Q: What does DFT-LDA give for Ga1 Mg1 O4 Sc1 (R3m, rhombohedral)?
A: The lattice constant a is 3.269 Å, the lattice constant c is 24.80 Å, the density is 4.407 g/cm³, the mean distance to the nearest neighbour is 1.952 Å and the mean distance from Ga to its 5 nearest neighbours is 1.906 Å.

Q: What does HSE06@PBE give for the (010) surface of M'-YTaO4 (P2/c) (16.6 Å film)?
A: The ionization potential is 8.79 eV.

Task: estimate the HSE06 hybrid DFT result for a two-dimensional crystal of Ga1 Te1.
Answer: ionization potential 5.63 eV

Task: estimate the SevenNet-0+D3(BJ) (machine-learned potential) result for Al1 Ga1 O4 Rb2 (I-4m2, tetragonal).
Answer: volume 17.4 Å³/atom

Q: What does GGA-PBEsol give for the (10-10) face of Te1 Zn1 (P6422, hexagonal) (d_slab = 9.9 Å)?
A: The mean distance to the nearest neighbour is 2.603 Å, the distance between the film's outermost nuclei is 7.737 Å and the shortest distance between two atoms is 2.555 Å.

Q: What does DFT-LDA give for a sheet of Bi2Te2Se (under -1% of biaxial strain in its plane)?
A: The electron affinity is 4.59 eV.

Q: What does GGA-PBE give for the (11-20) face of Mg1 S1 Se1 Zn1 (P3m1, trigonal) (d_slab = 4.1 Å)?
A: The surface energy is 0.35 J/m2.

Q: What does HSE06@PBE give for Ge2 N4 Sn1 (I-42d, tetragonal)?
A: The theoretical band gap is 2.38 eV.

Q: What does MACE-MPA-0+D3(BJ) (machine-learned potential) give for Cd substituting for In in InGaTe2 (P-6m2) (1 in 8)?
A: The substitution energy is 0.33 eV.

Task: estimate the optB88-vdW result for Al2 Ga2 N3 P1 (Fmm2, orthorhombic).
Answer: hole mass (harmonic mean over directions) 0.680 m_e

Q: What does revTPSS give for a two-dimensional crystal of Al2 Ga1 In3 Se6 (remark: doubtful)?
A: The electron affinity is 3.83 eV.

Q: What does r2SCAN meta-GGA give for a neutral Ti antisite on the Ta site in Ge2 Si2 Ta1 Ti3 (Pmmm, orthorhombic) (supercell size: 32 atoms, reference: pure elements) (remark: doubtful: it includes the strain energy of another functional's geometry)?
A: The formation energy is -0.75 eV.